| crystal | case | functional | remark | (0/-1) charge transition level above the VBM of 4H-SiC [eV] | 0/-1 ionization level below the CBM of 4H-SiC [eV] | thermodynamic charge-state transition energy (0/-1) measured from the valence band top of amorphous SiO₂ [eV] | thermodynamic transition level (0/-1), energy below the conduction band minimum of amorphous SiO₂ [eV] |
|---|---|---|---|---|---|---|---|
| Si vacancy near the 4H-SiC/nitrided SiO₂ interface, polar faces | 3.8 Å into the 4H-SiC from interface 2, the C face, (000-1), of 4H-SiC against nitrided SiO2, at a site bonded to 4 C | DFT-HSE06 | one site in one model; a metastable level; the defect moves or rebonds away from this site; this method missed its lab check | 1.98 | 1.15 | 4.29 | 3.18 |